DFT results

crystal & symmetry & functional & result \\
\hline
TiIr2Al8 & Immm & r2SCAN & average interband ε₂ between 800 and 2500 nm 22 \\
hexagonal Ba(OH)Br & P6$_3$mc & r2SCAN & per-atom electron population of the occupied Ba(5p) states 5.9; centroid of the occupied Ba 5p PDOS (E$_{VBM}$ = 0) -10.12 eV; per-atom electron population of the occupied O(2p) states 5.3; centroid of the occupied O 2p PDOS (E$_{VBM}$ = 0) -1.37 eV; per-atom electron population of the occupied H(1s) states 0.3; centroid of the occupied H 1s PDOS (E$_{VBM}$ = 0) -4.00 eV \\
tetragonal Li$_2$CeYF$_8$ & I$\bar{4}$ & HSE06 & maximum absolute local magnetic moment on Ce (atomic-sphere integration) 0.94 μ_B \\
YSc2SnN & P4/mmm & r2SCAN & Y 4d partial density of states at the Fermi level per eV per Y atom 0.81; Sc 3d partial density of states at the Fermi level per eV per Sc atom 1.07; Sn 5s partial density of states at the Fermi level per eV per Sn atom 0.013; Sn 5p partial density of states at the Fermi level per eV per Sn atom 0.14; N 2p partial density of states at the Fermi level per eV per N atom 0.077 \\
TiNb2Ga2 & P4/mbm & r2SCAN & volume 17 Å³/atom \\
monoclinic Cs$_3$In$_2$P$_3$ & P2$_1$/m & r²SCAN+rVV10 & mean net atomic charge of Cs from Bader analysis 0.73 e; mean net atomic charge of In from Bader analysis 0.82 e; mean net atomic charge of P from Bader analysis -1.28 e \\
monoclinic Ag$_2$Zn$_3$Al & C2/m & r2SCAN & per-atom electron population of the occupied Ag(4d) states 9.8; mean energy of the filled silver 4d states measured from the Fermi level -5.33 eV; per-atom electron population of the occupied Zn(3d) states 10; mean energy of the filled zinc 3d states measured from the Fermi level -7.73 eV; per-atom electron population of the occupied Al(3p) states 2.7; mean energy of the filled aluminum 3p states measured from the Fermi level -4.10 eV \\
triclinic C$_{16}$H$_{12}$CdN$_{10}$O$_6$ & P$\bar{1}$ & r²SCAN+rVV10 & minimum carbon–hydrogen bond distance d$_{min}$ 1.08 Å; minimum carbon–nitrogen bond distance d$_{min}$ 1.17 Å; minimum oxygen–nitrogen bond distance d$_{min}$ 1.22 Å; distance between nearest carbon atoms 1.37 Å; minimum cadmium–nitrogen bond distance d$_{min}$ 2.29 Å \\
triclinic C$_{12}$H$_8$N$_4$O$_9$ & P$\bar{1}$ & r²SCAN+SOC & magnitude of the valence-band spin splitting 0.00 meV; valence-band spin-splitting strength α$_v$ 0.00 eV Å; spin splitting Δ$_{CB}$ 0.00 meV; SOC-induced spin-splitting parameter α (conduction band) 0.00 eV Å \\
monoclinic Y$_8$Ni$_2$S & C2/m & r2SCAN & elastic constant C$_{46}$ -5.5 GPa \\
monoclinic Zr$_2$CuGe$_2$ & C2/m & r2SCAN & elastic constant C$_{11}$ 241 GPa; elastic constant C$_{12}$ 103 GPa; elastic constant C$_{13}$ 63.0 GPa; elastic constant C$_{22}$ 219 GPa; elastic constant C$_{23}$ 110 GPa; elastic constant C$_{33}$ 259 GPa \\
monoclinic Ta$_2$Ga$_3$ & C2/m & r2SCAN & per-atom electron population of the occupied Ta(5d) states 4.1; mean energy of the filled tantalum 5d states measured from the Fermi level -2.17 eV; per-atom electron population of the occupied Ga(4s) states 1.0; mean energy of the filled gallium 4s states measured from the Fermi level -6.67 eV; per-atom electron population of the occupied Ga(4p) states 2.1; mean energy of the filled gallium 4p states measured from the Fermi level -3.77 eV \\
tetragonal CaY$_2$In$_3$ & P4/mmm & r2SCAN & Bader volume averaged over Ca sites 15.2 Å^3; Bader volume averaged over Y sites 18.7 Å^3; Bader volume averaged over In sites 36.4 Å^3 \\
Pd8In2Ge & Immm & r2SCAN & mean net atomic charge of Pd from Bader analysis -0.27 e; mean net atomic charge of In from Bader analysis 0.80 e; mean net atomic charge of Ge from Bader analysis 0.56 e \\
orthorhombic CdSn$_2$S$_3$ & Imm2 & r²SCAN+rVV10 & volume 25 Å³/atom \\
rhombohedral FeScIn$_2$O$_6$ & R3 & r²SCAN+U & maximum sphere-projected spin moment 4.00 μ_B \\
cubic Mg$_3$Cu$_2$Al & Fd$\bar{3}$m & r2SCAN & minimum copper–aluminum bond distance d$_{min}$ 2.51 Å; minimum magnesium–copper bond distance d$_{min}$ 2.80 Å \\
monoclinic TiP$_2$O$_7$ & P2$_1$/c & r²SCAN shifted to the HSE06 gap & energy at which direct absorption first reaches 1 per micrometre 4.74 eV; theoretical absorption edge offset above E$_g$ 0.10 eV; energy at which direct absorption first reaches 10 per micrometre 4.95 eV; direct absorption coefficient at 589 nm 0.00 per μm; theoretical maximum power conversion efficiency of a 0.5 μm thick solar cell from direct absorption 0.0 % \\
trigonal Ti$_6$Sn$_2$N & P$\bar{3}$m1 & r2SCAN & ρλ figure of merit along the worst transport axis 47.9 ×10⁻¹⁶ Ω m² \\
tetragonal K2RbIF8 & I-4m2, No. 119 & r²SCAN+SOC & magnitude of the valence-band spin splitting 3 meV; conduction-band spin-orbit splitting Δ$_{SO}$ 0.98 eV; spin splitting Δ$_{CB}$ 0.00 meV \\
hexagonal TbCuIn & P$\bar{6}$2m & r2SCAN & elastic constant C$_{11}$ 141 GPa; elastic constant C$_{12}$ 40.9 GPa; elastic constant C$_{13}$ 72.3 GPa; elastic constant C$_{33}$ 102 GPa; elastic constant C$_{44}$ 65.8 GPa \\
monoclinic NaTlW$_2$O$_8$ & P2/c & r2SCAN & per-atom electron population of the occupied Tl(6s) states 0.7; centroid of the occupied Tl 6s PDOS (E$_{VBM}$ = 0) -5.30 eV; per-atom electron population of the occupied Tl(6p) states 0.7; centroid of the occupied Tl 6p PDOS (E$_{VBM}$ = 0) -3.35 eV; per-atom electron population of the occupied W(5d) states 3.1; centroid of the occupied W 5d PDOS (E$_{VBM}$ = 0) -3.80 eV \\
monoclinic V$_3$Mo$_8$ & C2/m & r2SCAN & B$_0$ 254 GPa \\
orthorhombic Mg$_5$Sn$_6$ & Immm & r2SCAN & spectral position of the reflectivity minimum 460 nm; R at the reflectance dip 41 % \\
monoclinic CaLa$_2$YSb$_4$ & P2/m & r²SCAN+rVV10 & ΔH$_f$ -1.3 eV atom⁻¹ \\
tetragonal HfZr$_5$Zn$_4$ & P4/mmm & r2SCAN & imaginary part of the interband dielectric function at 3 eV 16; imaginary part of the interband dielectric function at 5 eV 8.5 \\
monoclinic RbSO2F & P21/m & r²SCAN shifted to the HSE06 gap & n(589 nm) at 14° from c 1.48; refractive index for 589 nm light polarised at an angle of 30° to the a-axis 1.58; RI at 589 nm (along b) 1.60 \\
tetragonal Ca$_2$Sc$_4$As$_3$O$_2$ & I4/mmm & r2SCAN & shear modulus μ 53.2 GPa; Young modulus 134 GPa; Poisson's ratio 0.26; density 4.15 g/cm3; bulk modulus B 89.5 GPa; universal anisotropy index (5G_V/G$_R$ + K$_V$/K$_R$ − 6) 0.12 \\
monoclinic Na$_5$GeAs$_3$ & P2$_1$/c & r2SCAN & band-gap shift per unit pressure -10.7 meV/GPa; theoretical hydrostatic deformation potential of the gap (dE_g/dlnV) 0.31 eV; bulk modulus B 29.0 GPa \\
AgBi2NpO8 & P-1 & r2SCAN & main component V$_{zz}$ of the EFG tensor at Ag -2.21 ×10²¹ V/m²; asymmetry parameter of the electric field gradient at Ag 0.63; main component V$_{zz}$ of the EFG tensor at Bi 29.3 ×10²¹ V/m²; asymmetry parameter of the electric field gradient at Bi 0.84; magnitude of the Bi quadrupole coupling constant 299 MHz; Bi NQR frequency ν$_{NQR}$ (highest line) 46.8 MHz \\
Co3GaSn5 & C2/m & r2SCAN & per-atom electron population of the occupied Co(3d) states 8.0; mean energy of the filled cobalt 3d states measured from the Fermi level -1.77 eV; per-atom electron population of the occupied Ga(4s) states 1.4; mean energy of the filled gallium 4s states measured from the Fermi level -5.59 eV; per-atom electron population of the occupied Ga(4p) states 2.0; mean energy of the filled gallium 4p states measured from the Fermi level -3.01 eV \\
rhombohedral CaMg$_2$Pd$_2$Ge$_2$ & R$\bar{3}$m & r2SCAN & volume 19 Å³/atom \\